When ordered Sr1.5Ca0.5Pt (C2/m, No. 12) is calculated with r2SCAN, the mean atomic volume is 34.6 Å^3/atom.

We ran r²SCAN+rVV10 on the 121Sb Mössbauer parameters of lanthanum gallium tin antimonide La5Ga4SnSb10 (P1, No. 1) and found that its average Mössbauer isomer shift (IS) referenced to InSb is -0.25 mm/s.

When Pd7GeSb2 (I4/mmm, No. 139) is calculated with r2SCAN, the density of states at the Fermi level with spin-orbit coupling is 0.23 per eV per atom.

When Ni2FeAsO6 (R3, No. 146) is calculated with r²SCAN+U, the mean atomic volume is 9.7 Å^3/atom.

We ran r2SCAN on the Sr-Ca-Ga compound Sr2CaGa (P4/mmm, No. 123) and found that its Sr 4d contribution to N(EF) in states per eV per Sr atom is 0.57, its Ca 3d contribution to N(EF) in states per eV per Ca atom is 0.61, its Ga 4s contribution to N(EF) in states per eV per Ga atom is 0.042 and its Ga 4p contribution to N(EF) in states per eV per Ga atom is 0.64.

We ran r²SCAN+U on the silver iron aluminum oxide Ag2FeAlO4 (P-3m1, No. 164) and found that its maximum local spin magnetic moment μ_spin within a sphere is 3.97 Bohr magnetons.

When Ti6C4Sb (Cmcm, No. 63) is calculated with r2SCAN, the Bader partial charge averaged over Ti sites is 1.53 e, the Bader partial charge averaged over C sites is -1.96 e and the Bader partial charge averaged over Sb sites is -1.38 e.

We ran r²SCAN + spin-orbit coupling on LiBaPO4 (P31c, No. 159) and found that its valence-band spin splitting Δv is 0.00 meV and its spin splitting ΔCB is 0.00 meV.